Computed values

We ran PBEsol on Sc2SiTe (R-3m) and found that its formation energy per atom is -0.98 eV per atom.